Crystal & Space group & Case & experiment & Theory & Remark & Result \\
\hline
RbKAl2F8 & Cmmm & neutral F vacancy (site 3 of 3), 24-atom cell, from the pure elements & - & SevenNet-0 (machine-learned potential) & - & E$_f$ 5.36 eV \\
PdTe2 & Pa-3 & (001) surface, 13.1 Å film & - & DFT-PBE & - & work function φ 4.55 eV \\
novgorodovaite (CaCH$_2$O$_3$Cl) & - & $\mathrm{Mg_{Ca}}$ center, 1 in 4 & - & DFT-r2SCAN & - & substitution energy E$_{sub}$ 2.15 eV \\
Ga2Al2NAsP2 & Pm & - & - & DFT-PBE & - & ρ$_{calc}$ 3.764 g/cc; nearest-neighbor distance averaged over all atoms 2.180 Å; a-axis length 6.509 Å; lattice parameter b 3.779 Å; c-axis length 6.538 Å; conventional unit cell angle β 109.2 degrees \\
In$_2$AlGaO$_6$ & R3 & - & - & MACE-MPA-0+D3(BJ) (machine-learned potential) & - & formation energy -2.20 eV atom⁻¹ \\
Y$_2$Sc$_4$AlGaN$_8$ & P1 & - & - & PET-MAD-S 1.6 (machine-learned potential) & - & mean atomic volume 11.7 A^3/atom \\
WSeTe & P$\bar{3}$m1 & two-dimensional crystal, 2 layers & - & PBE+D3(BJ) & - & nearest-neighbor distance averaged over all atoms 2.603 Å; z$_{max}$ − z$_{min}$ of the atomic positions 10.03 Å; mean spacing of neighbouring layers 6.441 Å \\
Mg$_4$GaBi & R$\bar{3}$m & - & - & DFT-PBEsol & - & a-axis length 4.666 Å; c-axis length 23.63 Å \\
Sn$_2$Ge$_2$Te$_3$Se & Cm & - & - & DFT-PBE & - & mean atomic volume 30.2 A^3/atom \\
CsK3P2O6F2 & Pmn21 & - & - & LAK & - & electron effective mass 0.50 m_e \\
(110) AuIn$_4$ surface & Ccce & 11.1 Å film & - & DFT-PBEsol & - & nearest-neighbor distance averaged over all atoms 2.785 Å; film thickness (nucleus to nucleus) 10.21 Å; closest atom–atom distance 2.742 Å \\
KNa3Ta2Nb2O12 & P-4m2 & - & - & SevenNet-l3i5+D3(BJ) (machine-learned potential) & - & mean atomic volume 12.7 A^3/atom \\
TiGe2O6 & C2 & (001) surface, 17.3 Å film & - & DFT (LDA) & - & calculated bandgap 3.61 eV \\
(010) ZrGeSi surface & Fdd2 & 6.8 Å film & - & optB88-vdW & - & work function φ 3.51 eV \\
PbSnSe$_2$Te & R3m & - & - & DFT-r2SCAN & - & density of states within about 0.4 eV of the Fermi energy 0.405 states/eV per atom \\
(111) diamond cubic Si surface & Fd$\bar{3}$m & 6.3 Å film, hydrogen-capped & - & DFT (LDA) & - & ionization energy 5.02 eV \\
(010) monoclinic ZrO$_2$ surface & - & 10.5 Å film & - & HSE06@PBE & - & ionization energy 4.85 eV \\
ZnTe & F-43m & (110) surface, 10.9 Å film & ZnTe (zincblende, F-43m): electron affinity 3.53 eV & PBE0@PBE & - & EA 2.97 eV \\
MoSe2 & P21/m & - & - & rev-vdW-DF2 & - & mean atomic volume 21.0 A^3/atom \\
SnSiO$_4$ & C222$_1$ & - & - & DFT-r2SCAN & - & calculated largest spacing between adjacent energy levels near the Fermi level 3.718 eV; calculated gap between the highest occupied and lowest unoccupied levels 3.718 eV \\
MoSTe & Cm & sheet, 2 layers & - & HSE06@PBE & - & calculated bandgap 1.41 eV \\
(111) L12 Pt$_3$Zn surface & - & 11.2 Å film & - & DFT-PBE & - & density of states within about 0.2 eV of the Fermi energy 0.884 states/eV per atom \\
GaAlSbBi & R3m & - & - & DFT-PBE & without LO-TO splitting & maximum zone-center phonon frequency (no LO-TO splitting) 295 cm⁻¹ \\
(100) Sc$_2$S$_2$Se surface & I$\bar{4}$m2 & 7.6 Å film & - & DFT-PBEsol & - & EA 5.37 eV \\